{"compound": "triclinic C14H10O4Sn", "space_group": "P-1", "method": "r2SCAN+rVV10", "atomic volume [Å^3/atom]": 10.5}